Calculated properties

| Crystal | Space group | System | Theory | Remark | Surface energy [J m-2] |
|---|---|---|---|---|---|
| Ra2CaWO6 | Fm-3m | (100) surface | r2SCAN+U | - | 1.1 |
| cubic CaFeH3(111) | Pm-3m, cubic | - | DFT-r2SCAN | - | 1.1 |
| orthorhombic Na2Li2Ca8BiSb3O4(100) | Pmmm, orthorhombic | - | r2SCAN+rVV10 | - | 1.1 |
| monoclinic CsV3O8 (caesium trivanadate) | P21/m, monoclinic | (101) surface plane | r2SCAN+U | - | 0.3 |
| Zn2BeTe3 | Cmc21 | (310) surface | DFT-r2SCAN | - | 0.3 |
| monoclinic K2InGaSn4(010) | Cc, monoclinic | - | r2SCAN+rVV10 | - | 0.7 |
| tetragonal ZnGa2SiN4(101) | I-42m, tetragonal | - | DFT-r2SCAN | - | 2.6 |
| tetragonal V6IrSi(001) | P-4m2, tetragonal | - | DFT-r2SCAN | - | 2.7 |
| Zn4In15GaO4N16 | P1 | (1-10) surface | r2SCAN+rVV10 | - | 1.5 |
| Os2GeP2S | Pm | (010) surface | DFT-r2SCAN | - | 1.8 |
| orthorhombic ZnBe3Te4(110) | I212121, orthorhombic | - | DFT-r2SCAN | - | 0.4 |
| monoclinic Al4Ge3O12(100) | C2/m, monoclinic | - | DFT-r2SCAN | - | 1.3 |
| orthorhombic AuBSe2(011) | Pna21, orthorhombic | - | DFT-r2SCAN | - | 0.1 |
| ScAgCd | I4mm | (112) surface | r2SCAN+rVV10 | - | 1.4 |
| CrRuB4 | Pmma | (013) surface, no spin | DFT-r2SCAN | - | 3.2 |
| monoclinic Mg2ZnSe6(100) | P21/c, monoclinic | - | r2SCAN+rVV10 | - | 0.5 |
| Zr2CoCuGe2 | I-42d | (105) surface, no spin | DFT-r2SCAN | - | 2.2 |
| Sc2Os3Al | P63/mmc | (10-13) surface | DFT-r2SCAN | - | 2.2 |
| monoclinic PdPtP4(10-1) | P21/c, monoclinic | - | r2SCAN+rVV10 | - | 1.9 |
| SeO2 | P42/mbc | (301) surface | DFT-r2SCAN | - | 0.3 |
| L12 Cu3Al(110) | - | - | DFT-r2SCAN | - | 1.7 |
| cubic Li12MgZn12In4Ge16(211) | I-43m, cubic | - | DFT-r2SCAN | perhaps lowered by a distortion | 0.6 |
| tetragonal K5MnZrNbO5F6(001) | P-421m, tetragonal | - | r2SCAN+rVV10 | - | 0.3 |
| monoclinic Cs6Sn2O7(110) | P21/c, monoclinic | - | DFT-r2SCAN | - | 0.3 |
| tetragonal Ga4SiTe4(110) | I-4, tetragonal | - | DFT-r2SCAN | - | 0.4 |
| Co3InSnS2 | R-3m | (10-17) surface, no spin | DFT-r2SCAN | may be polar | 1.2 |
| cubic TaVRe2(111) | Fm-3m, cubic | - | DFT-r2SCAN | - | 3.7 |
| HgTiMoO6 | Pbcn | (010) surface | DFT-r2SCAN | - | 0.3 |
| GeSiB5 | Cm | (10-1) surface | r2SCAN+rVV10 | may be polar | 2.4 |
| orthorhombic Cs3AsTe4(110) | Pnma, orthorhombic | - | DFT-r2SCAN | - | 0.2 |
| orthorhombic Sc2SnS4(101) | Pnma, orthorhombic | - | DFT-r2SCAN | - | 0.6 |
| orthorhombic Be2ClF7(010) | Ama2, orthorhombic | - | r2SCAN+rVV10 | - | 0.4 |